{"compound": "ZrSi2", "space_group": "Cmcm", "system": "interstitial P, most stable site, P takes a site of Si and pushes that atom out, P next to 3 Si and 4 Zr, host Si displaced off the lattice sites", "method": "r2SCAN", "net Bader charge of phosphorus [e]": -1.32, "Bader atomic volume of phosphorus [Å3]": 19.2}
{"compound": "diamond(001)-2x1, H-covered except at the site", "system": "reaction C2H2(g) → C2H2* (addition to dangling bonds; one C atom bonds to the bare site) at a bare C atom, next to an H-covered C atom, in-plane cell area 1.01 nm²", "method": "HSE06-D3(BJ)//r2SCAN+rVV10", "remark": "r2SCAN+rVV10 missed its lab check on barriers", "activation energy from the adsorbed state [eV]": 0.28, "E_TS relative to separated reactants [eV]": 0.03, "ΔE‡_rev [eV]": 1.59}
{"compound": "the aqueous cleavage of the Ti-O bond of Ti(OSiH3)2(OH)-OSiH3 (a cluster model of a silicate of Ti) by F⁻", "system": "3 further explicit waters, etchant at 1 mol/L, a path on which the metal first binds the new group", "method": "ωB97M-V/SMD//B3LYP-D4", "remark": "this method missed its lab check; the metal has fewer neighbors than in many solids, so may react far more easily than its film; the metal may hold too few waters; ωB97M-V's barriers on metals are below measured ones; forms with a further bridge, which can be much lower, were left out", "gas-phase electronic energy component of the Gibbs free energy of activation at 25 °C [kJ/mol]": 64.4, "continuum solvation contribution to the Gibbs energy of activation at 25 °C [kJ/mol]": -23.3, "ZPE contribution to ΔG‡ at 25 °C [kJ/mol]": -3.5, "ΔH‡_thermal (25 °C, excl. ZPE) [kJ/mol]": -4.3, "entropy term (-TΔS) of the free energy barrier at 25 °C [kJ/mol]": 8.0}
{"compound": "a free-standing (001) film of 6 cation layers cut from polar orthorhombic (Pca21) Hf0.5Zr0.5O2", "system": "polar axis c, Hf and Zr in alternate planes, with 1 H2O taken up on each face and 1 × (H⁺ taken off on the positive face and H⁺ added on the negative face) per 26 Å² cell", "method": "r2SCAN on r2SCAN+rVV10 geometries", "remark": "not checked against measurements; rough, as the bare film leaves this phase", "total adsorption energy E_ads of H2O per cell, referenced to the clean film (negative = exothermic) [eV]": -2.495}
{"compound": "tantalum metal", "space_group": "P42/mnm", "system": "point defect Ni_Ta, lowest-energy inequivalent site", "method": "PBEsol on r2SCAN geometries", "remark": "not checked against measurements", "Ni defect formation energy (reference: elemental bulk Ni) [eV]": -0.44}
{"compound": "monoclinic hafnia", "system": "(C_O + Y_Hf) complex, net charge +3, at the O lattice position having 3 Hf atoms 2.04 to 2.14 Å away", "method": "r2SCAN", "Bader partial charge q on one oxygen atom lying 3.0 Å from the defect center [e]": -1.36, "Bader partial charge q on one oxygen atom lying 3.1 Å from the defect center [e]": -1.35, "Bader charge of one O atom 3.2 Å from the defect center (lower value of the 2 types at that distance) [e]": -1.37, "average Bader charge of 2 O atoms 3.2 Å from the defect center (higher-valued of 2 types at that distance) [e]": -1.31, "Bader partial charge q on one oxygen atom lying 3.3 Å from the defect center [e]": -1.35, "Bader partial charge q on one hafnium atom lying 3.5 Å from the defect center [e]": 2.64}
{"compound": "slab of Al0.25Ga0.75N with Si3N4-covered polar faces", "system": "N atom (bonded to 3 Si at 1.66 to 1.73 Å; 2.3 Å from the defect's centre; 3.9 Å into the amorphous Si3N4 from the interface at the N face (000-1) of Al0.25Ga0.75N) at an N vacancy (charge -1; 4.0 Å into the amorphous Si3N4 from the interface at the N face (000-1) of Al0.25Ga0.75N) in a stack", "method": "PBEsol ΔSCF on HSE06 geometries", "remark": "atoms' shifts narrowly missed their lab check; one small model of the interface; a bond of the stack has broken; includes this model's interface dipole", "N 1s core-level shift relative to the mean binding energy inside defect-free Al0.25Ga0.75N [eV]": -0.69, "N 1s initial-state shift with respect to the average binding energy in the interior of the Al0.25Ga0.75N without the defect [eV]": -1.39, "contribution of final-state effects to the nitrogen 1s XPS peak shift from the mean position inside the Al0.25Ga0.75N without the defect [eV]": 0.70}
{"compound": "addition reaction OsO4 + N2H4 → OsO3(NH2NH)(OH) in the gas phase", "method": "ωB97X-D3(BJ)", "Hirshfeld partial charge on the Os atom of the first reactant [e]": 0.97, "d(H–N) of the reacting bond in the second reactant [Å]": 1.02, "second-reactant Mayer bond order for the H–N bond that undergoes reaction": 0.99}
{"compound": "parallel bilayer of Bi2SeTe2 midway between AbCaB CaBcA and AbCaB AbCaB stacking", "system": "anion positions in capital letters, lowest atomic plane first", "method": "HSE06-D3(BJ) on r2SCAN+rVV10 geometries", "remark": "not checked against measurements; sensitive to the layer spacing, which this method didn't relax", "energy relative to AbCaB CaBcA stacking [meV per unit cell]": 72.26}
{"compound": "bare Cu(100)", "system": "ordered monolayer of C6H6O (R-OH → RO* + ½ H2, R = phenyl), 3.94 molecules per nm², 2 per cell", "method": "rev-vdW-DF2", "remark": "this kind of calculation missed its lab check", "adlayer thickness from the outermost atom of the uncoated surface to that of the adsorbates, disregarding hydrogen [Å]": 4.5}
{"compound": "(Mg, Sn)-codoped GaN in the rocksalt structure (16.7% and 16.7% of cation sites, respectively)", "system": "zero external stress, random alloy modelled by one Ga32Mg8Sn8N48 SQS", "method": "LDA", "remark": "the same calculation in r2SCAN+rVV10 missed its lab check", "total energy difference with respect to the wurtzite phase [meV per formula unit]": 538.2}
{"compound": "β-ZrF4(100) decorated with a single ZrF4 unit", "system": "ligand transfer F* + AlCl(CH3)2 → Cl* + AlF(CH3)2, which hands Cl to the added Zr atom (originally bonded to 6 F; already with 1 Cl in place of as many F), cell area 1.54 nm²", "method": "rev-vdW-DF2//r2SCAN+rVV10", "remark": "not checked against measurements", "adsorption energy of the unreacted molecule (negative = exothermic) [eV]": -1.37, "ΔE (separated reactants → separated products) [eV]": 0.26, "reaction energy from the separated reactants to the adsorbed products, before desorption [eV]": -1.18, "E_des of the gaseous product [eV]": 1.44, "E_rxn for the most stable form of the surface found, isolated reactants to isolated products [eV]": 0.06}
{"compound": "α-cristobalite SiO2(101) slab bearing 4.9 single silanols (≡Si-OH) per square nanometer of surface", "system": "band of the rock of CH3 bonded to Si (the highest in wavenumber of 3 such; 3 modes per cell) at the reacting site before the step O-SiMe3* + AlCl3 → O-AlCl2* + SiMe3Cl (earlier: SiMe3(NMe2) binds at O-H and loses NMe2 as HNMe2), simulation cell of 1.6 nm²", "method": "rev-vdW-DF2", "remark": "not checked against measurements", "surface-normal component of the infrared intensity per cell [km/mol]": 15}
{"compound": "orthorhombic Hf0.5Zr0.5O2 film between (001)-oriented tungsten electrodes", "system": "W atom (bonded to 1 N at 1.90 Å and 9 W at 2.66 to 3.40 Å; bonded to the added N; in the electrode's outer plane that the polarization points away from) at N on O's site (1.8 Å into the orthorhombic Hf0.5Zr0.5O2 from the electrode's outer plane that the polarization points away from) in a stack", "method": "PBEsol ΔSCF on r2SCAN geometries", "remark": "atoms' shifts narrowly missed their lab check; one small model of the interface", "W 4f7/2 XPS peak position in binding energy (E_F = 0, calibrated to one measured peak) [eV]": 30.99, "ΔBE of W 4f (reference: mean line inside the electrode, defect absent) [eV]": -0.04, "initial-state W 4f CLS vs. the mean electrode-interior line without the defect [eV]": 0.07, "total minus initial-state W 4f core-level shift, both measured from the mean line inside the electrode in the defect-free model [eV]": -0.11}
{"compound": "Ni3Si", "space_group": "Pm-3m", "system": "L12 structure, in tension along [110], other stresses relaxed", "method": "RPBE", "Cauchy stress at 1% tensile strain [GPa]": 2.54, "Cauchy stress at 2.5% tensile strain [GPa]": 5.75}
{"compound": "disilicon dinitride oxide", "space_group": "Cmc21", "system": "point defect Co_Si, charge -2, spin 3/2, about C1 symmetry, nucleus: N with 2 Si at 1.65 Å and 1 Co at 1.96 Å, 1.96 Å from the atom with the most spin, the lower in isotropic coupling's size of 2 such", "method": "PBEsol on HSE06 geometries", "remark": "the sign means little, as η is near 1", "e²Qq/h (¹⁴N) [MHz]": -1.17}
{"compound": "indium(III) phosphide", "space_group": "P63mc", "system": "hexagonal wurtzite, tensile loading parallel to [2-1-10], cell otherwise free to deform", "method": "r2SCAN", "transverse strain along [0001] at 28.1% tensile strain [%]": -7.3}
{"compound": "hafnium disulphide", "space_group": "P-3m1", "system": "1T, tension along [10-10], other stresses relaxed", "method": "rev-vdW-DF2", "remark": "past the first instability in r2SCAN+rVV10", "Cauchy stress at 15% tensile strain [GPa]": 14.8, "Cauchy stress at 17.5% tensile strain [GPa]": 16.0, "Cauchy stress at 20% tensile strain [GPa]": 16.8, "Cauchy stress at 22.5% tensile strain [GPa]": 17.1, "Cauchy stress at 25% tensile strain [GPa]": 17.1, "Cauchy stress at 27.5% tensile strain [GPa]": 16.6}
{"compound": "interstitial C at the coincidence interface of Si-terminated CoSi2(111) with two sheets of graphene", "system": "energetically preferred site, 1.10 nm² of interface per solute atom, supercell of 3:7 surface unit cells, rotated 10.9°, graphene strain 0.1% and 0.1%", "method": "r2SCAN+rVV10", "remark": "an idealized interface, with no sites tried inside the graphene", "smallest C-Si spacing around the C solute [Å]": 2.03, "Bader charge of the C solute [e]": -2.52}
{"compound": "amorphous In-Zn oxide (In:Zn = 2:1)", "system": "In atom (with a share of the trapped electrons; neighbours O at 2.14, 2.21, 2.22 and 2.32 Å; nearest metal In at 2.97 Å; 3.24 Å from the defect) at interstitial H (charge -1; as a hydroxyl; nearest metals Zn at 2.5 Å, Zn at 2.6 Å, In at 2.7 Å, In at 2.8 Å and In at 2.9 Å)", "method": "r2SCAN ΔSCF", "remark": "not checked against measurements; a learned potential made the glass; metals trap two of the electrons, and in HSE06 such forms are almost never as stable as charge +1; includes a lasting rearrangement of the glass; without the cell's charged background, about 0.2 eV higher per unit of positive charge", "ΔE_B(In 3d) with respect to the pristine-film In average [eV]": -0.03}
{"compound": "dissociation of adsorbed PFO into adsorbed PF and O on Rh(100)", "method": "RPBE//rev-vdW-DF2", "remark": "not checked against measurements", "reaction energy with each species adsorbed separately [eV]": -0.28}
{"compound": "indium zinc oxide (amorphous, 5 In per 1 Zn)", "system": "In atom (bonded to 4 O; 3.63 Å from the defect) at an O vacancy holding one H (charge +1; as H on metal; the missing O was bonded to 3 In; nearest metals In at 2.0 Å, In at 2.0 Å, In at 2.2 Å, Zn at 3.3 Å and In at 3.6 Å)", "method": "HSE06 on r2SCAN geometries", "remark": "such values missed their lab check, which had only other elements; a learned potential made the glass", "C_Q(¹¹⁵In) [MHz]": 290}
{"compound": "aqueous conversion of [Cu(NH2OH)3(H2O)3]²⁺ (octahedral, doublet, ligand bound by 1 O on N and 2 amine N, protonated at O on N ×2 and amine N) to [Cu(NH2OH)3(H2O)2]²⁺ (square pyramidal, doublet, ligand bound by 1 O on N and 2 amine N, protonated at O on N ×2 and amine N)", "system": "balanced by liquid water; ligand, in any protonation state: hydroxylamine", "method": "ωB97M-V/SMD//B3LYP-D4 with no outer waters", "remark": "not checked against measurements", "standard Gibbs free energy change at 25 °C [kJ/mol]": 0.9}
{"compound": "pristine W(110)", "system": "N atom (bonded to 2 C and Zr) of intact adsorbed ZrCp(NMe2)3, coverage = 0.88/nm2", "method": "RPBE ΔSCF on r2SCAN+rVV10 geometries", "remark": "not checked against measurements; partly dissociated, with a bond stretched by over 18%; the hole is probably overscreened in this small cell; a charge-transfer final state, so the main line may lie higher", "core-level N 1s binding-energy shift (relative to N bonded to 2 C and Zr in gaseous ZrCp(NMe2)3, a mean over 3 such atoms, after adding the adsorbate-free surface's work function) [eV]": -0.06}
{"compound": "N-covered Si(100) at 6.8 N atoms/nm², starting from the clean p(2×2) buckled-dimer surface", "system": "cell area 1.18 nm²", "method": "RPBE//r2SCAN+rVV10", "remark": "a rebuilt layer, which a real surface needn't reach; r2SCAN+rVV10 missed its lab check on level shifts", "ΔE_vac vs. the unmodified surface (referenced to the potential deep in the slab) [eV]": 0.19}
{"compound": "the reaction cyclo[C(CH2CH3)(SiI)CHCHCHCH]* → cyclo[C(CH2CH3)(Si)CHCHCHCH]* + I* on Ni/Si-terminated NiSi(010) (axes b < a < c)", "method": "harmonic transition-state theory on r2SCAN+rVV10//rev-vdW-DF2", "remark": "the same calculation in rev-vdW-DF2 missed its lab check on barriers; the saddle has no imaginary mode on a rigid slab", "decadic logarithm of the forward rate coefficient in s⁻¹ at 200 °C": 12.2, "decadic logarithm of the forward rate coefficient in s⁻¹ at 300 °C": 12.2, "decadic logarithm of the forward rate coefficient in s⁻¹ at 400 °C": 12.2, "log₁₀(k_−1/s⁻¹), reverse step, per site with θ = 1 for each reacting adsorbate, T = 300 °C": 10.7}
{"compound": "Te-site-doped ZnTe (F-43m) with 2.8×10²⁰ N atoms per cm³ (1.56% of that sublattice)", "system": "periodic dopant array, charge state q = 0, cell fixed to the undoped r2SCAN+rVV10 lattice, no SOC", "method": "r2SCAN", "remark": "the same calculation in HSE06 missed its lab check", "computed energy gap change of the dopant-free host with an equal number of holes in a homogeneous neutralizing background [eV]": 0.005, "blue shift of the absorption edge of the undoped host at the same hole concentration in jellium [eV]": 0.203, "optical effective mass of the undoped host with the same number of holes in a jellium background [m₀]": 0.510, "bare plasma energy of the undoped host with the same number of holes in jellium [eV]": 0.867}
{"compound": "bare Mo(110) surface", "system": "band of the symmetric Mo-Si stretch of SiH bonded to three Mo (one mode per cell) at the reacting site before the step Cl* + SiH3* → SiH3Cl (earlier: SiH3Cl dissociates at its bond to Cl), simulation cell of 1.1 nm²", "method": "r2SCAN+rVV10", "average length of the stretching bonds [Å]": 2.536, "longitudinal Cartesian force constant between the bonded atoms [eV/Å²]": 5.3}
{"compound": "amorphous Si3N4 with 4.3 F and 4.3 NH per nm²", "system": "band of the N-H stretch of NH bonded to two Si (2 modes per cell), simulation cell of 1.2 nm²", "method": "PBEsol", "remark": "not checked against measurements; one small patch, and a learned potential made the glass; rough, from few k-points", "IR band intensity per simulation cell (sum over both field directions parallel to the surface) [km/mol]": 18}
{"compound": "Si-O bond-breaking step in wet etching of low-k SiCOH (modeled by the Si(CH3)(OH)2-OSiH3 cluster) by aqueous OH⁻", "system": "4 added explicit waters, c(etchant) = 1 mol/L, along the associative path", "method": "ωB97M-V/SMD//B3LYP-D4", "remark": "this method missed its lab check", "Gibbs free energy of activation ΔG‡ at 25 °C for the greatest climb from the reactants or any previously reached minimum [kJ/mol]": 63.0, "log10 k (Eyring, per bond, k in s⁻¹, 25 °C, 1 M etchant)": 1.8, "log10 of the bimolecular Eyring rate constant per bond (L mol⁻¹ s⁻¹, 25 °C, dilute limit)": 4.3}
{"compound": "bare hexagonal La2O3(0001)", "system": "F atom (bonded to 2 La of the surface) of reacted ClF3 (split into ClF (on La) and 2 × F (on La)), coverage 0.83 per nm²", "method": "r2SCAN on r2SCAN+rVV10 geometries", "remark": "other products may be lower; a little less sure, as it converged slowly", "Bader charge of F with the core hole (hole charge included) [e]": -0.03, "Bader electron gain ΔN of the adsorbate in response to core ionization (overestimates the transferred charge)": 0.19}
{"compound": "titanium trialuminide", "space_group": "I4/mmm", "system": "point defect S_i, P_S2 = 1 bar, solid solution only, compounds not considered", "method": "r2SCAN+rVV10 on rescaled r2SCAN geometries", "remark": "not checked against measurements", "log₁₀ c_eq (dissolved S atoms per host atom, T = 100 °C)": -22.8, "log₁₀ c_eq (dissolved S atoms per host atom, T = 400 °C)": -15.0, "log₁₀ c_eq (dissolved S atoms per host atom, T = 800 °C)": -11.4}